Relaxed structures from a DFT study of these cases:
- solid Os(cod)(C7H5F3) (C7H5F3 has SMILES FC(F)(F)c1ccccc1); molecular crystal, hypothetical packing copied from the Ru analogue
- gaseous Os(cod)(C7H5F3) (C7H5F3 has SMILES FC(F)(F)c1ccccc1); hypothetical packing copied from the Ru analogue

They can include metastable forms, forms that only their symmetry keeps from distorting, and reference structures, such as a clean host or a free molecule. Many lattices were held, and may come from another functional.

The crystal (OsC15H17F3), relaxed in rev-vdW-DF2 with the lattice free:
{"group": "P2_12_12_1", "cell": {"a": 8.196, "b": 10.98, "c": 14.204}, "sites": [["C", "4a", 0.066, 0.4929, 0.6269], ["C", "4a", 0.1045, 0.7617, 0.6788], ["C", "4a", 0.1059, 0.0549, 0.2983], ["C", "4a", 0.1067, 0.6949, 0.7739], ["C", "4a", 0.1078, 0.971, 0.2229], ["C", "4a", 0.1105, 0.0947, 0.475], ["C", "4a", 0.1144, 0.0101, 0.3926], ["C", "4a", 0.1291, 0.5503, 0.5353], ["C", "4a", 0.1293, 0.8427, 0.2385], ["C", "4a", 0.1466, 0.8823, 0.4086], ["C", "4a", 0.1579, 0.8008, 0.3318], ["C", "4a", 0.1996, 0.4887, 0.7019], ["C", "4a", 0.2161, 0.583, 0.7722], ["C", "4a", 0.2315, 0.3614, 0.0532], ["C", "4a", 0.2405, 0.2639, 0.1218], ["F", "4a", 0.0227, 0.1981, 0.458], ["F", "4a", 0.0462, 0.0406, 0.5534], ["F", "4a", 0.2353, 0.8669, 0.0007], ["H", "4a", 0.0036, 0.2349, 0.8629], ["H", "4a", 0.0185, 0.1697, 0.7037], ["H", "4a", 0.0226, 0.3998, 0.6126], ["H", "4a", 0.0285, 0.5957, 0.4959], ["H", "4a", 0.0405, 0.0432, 0.8457], ["H", "4a", 0.0867, 0.0036, 0.1512], ["H", "4a", 0.0877, 0.152, 0.2843], ["H", "4a", 0.0921, 0.8607, 0.6902], ["H", "4a", 0.1333, 0.7804, 0.1787], ["H", "4a", 0.1531, 0.7566, 0.8291], ["H", "4a", 0.1558, 0.8474, 0.4803], ["H", "4a", 0.1567, 0.3437, 0.9903], ["H", "4a", 0.17, 0.1819, 0.1038], ["H", "4a", 0.1755, 0.4773, 0.4889], ["H", "4a", 0.1773, 0.7039, 0.3457], ["H", "4a", 0.2301, 0.3961, 0.7249], ["H", "4a", 0.2444, 0.4462, 0.3427], ["Os", "4a", 0.0845, 0.406, 0.1732]]}

A free molecule (15 C, 3 F, 17 H and 1 Os atoms), relaxed in rev-vdW-DF2:
36
pbc="F F F"
H -1.753 -2.975 0.329
H -3.156 -1.944 0.638
H -2.916 0.552 1.258
H -2.629 2.076 0.431
H -2.083 -0.891 2.506
H -1.317 -2.471 2.564
H -1.399 1.594 2.801
H -0.603 2.5 1.507
H -1.719 -1.458 -1.533
H -1.711 0.94 -1.391
H 0.773 -1.484 2.218
H 1.065 0.897 2.143
H 2.05 -2.859 -0.835
H 3.203 -1.185 0.682
H 0.717 -2.015 -2.802
H 3.015 1.259 0.24
H 0.42 0.433 -3.176
F 0.359 2.828 -2.296
F 2.528 2.943 -2.606
F 1.698 3.242 -0.596
C 1.559 2.499 -1.734
C -2.048 -1.944 0.587
C -2.13 1.155 0.773
C -1.423 -1.569 1.94
C -1.012 1.508 1.766
C -1.561 -1.035 -0.53
C -1.576 0.407 -0.441
C -0.049 -0.921 1.756
C 0.134 0.512 1.7
C 1.956 -1.789 -1.023
C 2.634 -0.839 -0.183
C 1.248 -1.309 -2.159
C 2.546 0.548 -0.444
C 1.057 0.079 -2.364
C 1.68 1.032 -1.473
Os 0.445 -0.316 -0.254

A free molecule (15 C, 3 F, 17 H and 1 Os atoms), relaxed in rev-vdW-DF2:
36
pbc="F F F"
H 2.265 1.003 -2.432
H 3.016 1.95 -1.141
H 1.786 2.459 1.078
H 1.434 1.635 2.59
H 0.981 3.147 -0.713
H 0.785 2.806 -2.425
H -0.483 3.163 1.43
H -0.88 1.672 2.294
H 2.581 -0.621 -0.691
H 1.784 -0.435 1.567
H -1.144 1.567 -1.97
H -2.084 1.434 0.234
H -0.366 -1.822 -3.095
H -2.562 -0.939 -2.185
H 1.266 -2.917 -1.511
H -3.073 -1.097 0.245
H 0.798 -3.005 0.935
F -2.103 -3.293 2.554
F -2.306 -1.11 2.654
F -0.349 -2.055 3.011
C -1.473 -2.109 2.238
C 2.095 1.397 -1.416
C 1.143 1.685 1.528
C 0.869 2.324 -1.438
C -0.342 2.063 1.415
C 1.885 0.208 -0.493
C 1.421 0.332 0.87
C -0.418 1.549 -1.147
C -0.986 1.455 0.18
C -0.589 -1.891 -2.03
C -1.846 -1.422 -1.517
C 0.304 -2.554 -1.139
C -2.147 -1.528 -0.141
C 0.055 -2.588 0.252
C -1.163 -2.018 0.779
Os -0.157 -0.446 -0.372
